HSE06 (partly with r2SCAN force constants) + T-matrix and Boltzmann transport gives an Ir substitutional in C (Fd3̄m, cubic) (charge state +1, free-carrier scattering neglected, defect concentration 1 × 10²⁰ cm⁻³) (remark: the same calculation in r2SCAN missed its lab check on dopants that give free carriers; from a small supercell, whose images affect the defect strongly) an average phonon-defect scattering rate at 4 THz due to the mass difference only of 28 ns⁻¹, an average phonon-defect scattering rate at 6 THz due to the mass difference only of 1500 ns⁻¹, an average phonon-defect scattering rate at 8 THz due to the mass difference only of 240 ns⁻¹, an average phonon-defect scattering rate at 12 THz due to the mass difference only of 76 ns⁻¹, an average phonon-defect scattering rate at 16 THz due to the mass difference only of 55 ns⁻¹ and an average phonon-defect scattering rate at 24 THz due to the mass difference only of 75 ns⁻¹.
PBEsol (partly with r2SCAN force constants) + T-matrix and Boltzmann transport predicts that a Be atom occupying a C lattice site in 4H-SiC (4H phase, carbon k position, q = -2, 1×10²⁶ defects/m³, no scattering by free electrons or holes) (remark: the same calculation in r2SCAN missed its lab check on dopants that give free carriers; the change in the bonds probably reaches beyond the atoms calculated) has an average phonon-defect scattering rate at 2 THz due to the mass difference only of 0.00091 ns⁻¹, an average phonon-defect scattering rate at 3 THz due to the mass difference only of 0.0046 ns⁻¹, an average phonon-defect scattering rate at 4 THz due to the mass difference only of 0.015 ns⁻¹, an average phonon-defect scattering rate at 6 THz due to the mass difference only of 0.084 ns⁻¹, an average phonon-defect scattering rate at 8 THz due to the mass difference only of 0.35 ns⁻¹ and an average phonon-defect scattering rate at 12 THz due to the mass difference only of 0.45 ns⁻¹.
PBEsol (partly with r2SCAN force constants) + T-matrix and Boltzmann transport predicts that a W atom occupying a Zn lattice site in Ga1 In1 O4 Zn1 (R3m, rhombohedral) (ordered host, 1×10²⁰ defects per cm³ in charge state +4, excluding free-carrier scattering) (remark: the same calculation in r2SCAN missed its lab check on dopants that give free carriers; the real, disordered material conducts heat much less well) has an average phonon-defect scattering rate at 0.5 THz due to the mass difference only of 0.020 ns⁻¹, an average phonon-defect scattering rate at 1 THz due to the mass difference only of 0.42 ns⁻¹, an average phonon-defect scattering rate at 1.5 THz due to the mass difference only of 3.8 ns⁻¹, an average phonon-defect scattering rate at 2 THz due to the mass difference only of 59 ns⁻¹, an average phonon-defect scattering rate at 3 THz due to the mass difference only of 54 ns⁻¹ and an average phonon-defect scattering rate at 4 THz due to the mass difference only of 35 ns⁻¹.
HSE06 (partly with r2SCAN force constants) + T-matrix and Boltzmann transport predicts that a La atom occupying a Mg lattice site in B1 MgO (charge state +1, free-carrier scattering neglected, defect concentration 1 × 10²⁰ cm⁻³) (remark: the same calculation in r2SCAN missed its lab check on dopants that give free carriers) has an average phonon-defect scattering rate at 2 THz due to the mass difference only of 3.7 ns⁻¹, an average phonon-defect scattering rate at 3 THz due to the mass difference only of 68 ns⁻¹, an average phonon-defect scattering rate at 4 THz due to the mass difference only of 450 ns⁻¹, an average phonon-defect scattering rate at 6 THz due to the mass difference only of 59 ns⁻¹, an average phonon-defect scattering rate at 8 THz due to the mass difference only of 28 ns⁻¹ and an average phonon-defect scattering rate at 12 THz due to the mass difference only of 21 ns⁻¹.
r2SCAN + T-matrix and Boltzmann transport predicts that a Ge atom occupying a Ga lattice site in α-Ga₂O₃ (charge state +1, free-carrier scattering neglected, defect concentration 1 × 10²⁰ cm⁻³) (remark: this method missed its lab check on dopants that give free carriers) has an average phonon-defect scattering rate at 1.5 THz due to the mass difference only of 0.00044 ns⁻¹, an average phonon-defect scattering rate at 2 THz due to the mass difference only of 0.0016 ns⁻¹, an average phonon-defect scattering rate at 3 THz due to the mass difference only of 0.012 ns⁻¹, an average phonon-defect scattering rate at 4 THz due to the mass difference only of 0.088 ns⁻¹, an average phonon-defect scattering rate at 6 THz due to the mass difference only of 0.16 ns⁻¹ and an average phonon-defect scattering rate at 8 THz due to the mass difference only of 0.22 ns⁻¹.